- Mo2Cr3Fe in R-3m, #166, at 4 GPa: DFT-LDA volume 12.0 Å³/atom
- PtCu2Al2 in P3m1: AM05 volume 14.5 Å³/atom
- In2Mg in I4/mcm, #140: SevenNet-l3i5 (machine-learned potential) formation energy -0.03 eV/atom
- Sr2OIBr in Ima2, #46, +1.5% biaxial strain in the (100) plane, other dimensions held: DFT (r2SCAN) (remark: without LO-TO splitting) highest zone-center phonon frequency 468 cm-1
- Y6WO12 in R-3, #148, +3% biaxial strain in the (11-20) plane: DFT (PBEsol) static dielectric constant 27.0
- Na2PtI6 in R-3, #148, +1.5% uniaxial strain along [11-20]: r2SCAN+D3(BJ) energy relative to the unstrained cell 0.523 meV/atom, uniaxial stress, positive in tension 0.320 GPa
- ordered Ba0.5Sr0.5MoO4 in Pm, #6: mBEEF volume 17.1 Å³/atom
- Li2BaO2 in P-3m1, #164: DFT (r2SCAN) mean electron effective mass 0.75 m_e
- ZrSiC2 in P63mc, #186: PET-OMat-S (machine-learned potential) (remark: without LO-TO splitting) highest zone-center phonon frequency 775 cm-1
- thallium lead iodide in R-3, #148: HISS (remark: without LO-TO splitting) highest zone-center phonon frequency 97 cm-1
- Na2PdS2 in Immm, #71: PET-OMat-S+D3(BJ) (machine-learned potential) volume 19.0 Å³/atom
- Al3VO4Cl4 in Fmm2, #42: rVV10 (remark: doubtful) hole mass (harmonic mean over directions) 4.702 m_e